Simulation summary

V_O near the Al$_{2}$O$_{3}$/GaN(0001) interface, GaN(0001)/a-Al$_{2}$O$_{3}$, Ga face, interface 1, 3.6 Å into a-Al$_{2}$O$_{3}$, site coordinated by 3 Al
functional: r²SCAN
remark: one site in one model; a metastable level in HSE06; a lower structure may be missing; the same calculation in HSE06 missed its lab check
transition level above valence band of GaN (+2/+1): 2.02 eV